Calculated properties

BrCsF4 [Immm, No. 71] / r2SCAN meta-GGA / frequency of the strongest IR mode 425 cm^-1 / maximum IR mode intensity 787 km/mol / sum of IR intensities 1682 km/mol / highest polar LO phonon frequency 567 cm^-1
F3Sc [P6/mmm, No. 191] / r2SCAN meta-GGA / frequency of the strongest IR mode 433 cm^-1 / maximum IR mode intensity 610 km/mol / sum of IR intensities 2061 km/mol / highest polar LO phonon frequency 664 cm^-1
CrI12Zr6 [R-3, No. 148] / r2SCAN+rVV10 and r2SCAN / frequency of the strongest IR mode 371 cm^-1 / maximum IR mode intensity 1983 km/mol / sum of IR intensities 4239 km/mol / highest polar LO phonon frequency 388 cm^-1
In2O6Zn3 [R3m, No. 160] / r2SCAN meta-GGA / frequency of the strongest IR mode 310 cm^-1 / maximum IR mode intensity 1849 km/mol / sum of IR intensities 6159 km/mol / highest polar LO phonon frequency 742 cm^-1